PW91 predicts that a (111)-oriented surface of Ta3Cu (Pm-3m, no. 221) (4.6 Å film) has a density of electronic states g(E) within roughly 0.2 eV on either side of the Fermi level of 1.327 states/eV per atom.
WC predicts that a (001)-oriented surface of potassium fluoride (Fm-3m, no. 225) (5.3 Å film) has an electron affinity χ of 0.8 eV.
r2SCAN+D3(BJ) gives a (100)-oriented surface of Zn5S4Te (I-4m2, no. 119) (3.9 Å film) (remark: doubtful: the cells may differ in a second way, such as a distortion that only some of them made, so their differences needn't come from the stated change) an electron affinity χ of 2.9 eV.
GGA-PBE gives C substituting for N (site 2 of 4) in SiGe3N4O2 (P1) (1 in 12) a net spin magnetization integrated over the cell of 1 Bohr magnetons and a largest local spin magnetic moment μ_spin of 0.400 Bohr magnetons.
rev-vdW-DF2 predicts that Zn_Hg in LiMgPdHg (F-43m, no. 216) (1 in 8) has a density of electronic states g(E) within roughly 0.4 eV on either side of the Fermi level of 0.331 states/eV per atom.
r²SCAN gives a (001)-oriented surface of B1 lithium hydride (22.1 Å film) a surface energy σ of 0.4 J/m2.
GGA-PBEsol predicts that a (100)-oriented surface of PrSbTe (P4/nmm, no. 129) (4.3 Å film) has a mean nearest-neighbor separation of 2.998 Å, a slab thickness between the outermost nuclei of 3.723 Å and a smallest interatomic separation of 2.915 Å.
PBEsol+D3(BJ) predicts that a (001)-oriented surface of rock-salt zinc oxide (Fm-3m, no. 225) (12.8 Å film) has a surface energy σ of 1.5 J/m2.
GGA-PBE gives WMoSi4 (C2/m, no. 12) (remark: without LO-TO splitting) a highest Γ-point phonon frequency of 429 1/cm.
r2SCAN+rVV10 predicts that LiTiO2 (I41/amd, no. 141) (remark: doubtful: it includes the strain energy of another functional's geometry) has a heat of formation of -2.9 eV/atom.
GGA-PBE gives FeAl2B6 (R-3m, no. 166) a heat of formation of -0.1 eV/atom.
LDA predicts that a (001)-oriented surface of tetragonal germanium dioxide (4.3 Å film) has an electron affinity χ of 6.6 eV.